* aluminium arsenide, ε_biax = -1.6% in the (110) plane: GGA-PBEsol directionally averaged hole effective mass (harmonic mean) 0.240 mₑ
* Hf2SiGe (Pmmm): LAK average volume per atom 18.6 Å^3/atom
* Ni2GeSi (P21/m), -1% biaxial strain in the (001) plane: GGA-PBE N(E) within ~0.4 eV of EF 0.292 states/eV per atom
* Zr5CN4 (R-3m, No. 166), ε_biax = -0.8% in the (10-10) plane: PET-OMat-S (machine-learned potential) E_strain 2.166 meV atom⁻¹, average in-plane stress (σxx + σyy)/2 (tensile > 0) -3.554 GPa
* Na4SSe (P4/mmm), -1% biaxial strain in the (001) plane: PET-MAD-S 1.6 (machine-learned potential) (remark: without LO-TO splitting) top zone-centre optical mode 241 cm^-1
* SrScGaO4 (I4mm, No. 107): MACE-MPA-0 (machine-learned potential) (remark: without LO-TO splitting) top zone-centre optical mode 721 cm^-1
* Y3AlN4 (Cm, No. 8): optB88-vdW (remark: doubtful) directionally averaged hole effective mass (harmonic mean) 0.664 mₑ
* AgCuAl2 (P-6m2, No. 187): EAM (force field) (remark: doubtful: it relaxed to a cell whose proportions differ from the given one's by over 8%) C44 21.40 GPa, νH 0.371, isotropic aggregate VP 4.869 km/s, polycrystalline transverse sound velocity 2.206 km/s, Debye temperature from elastic constants 296.3 K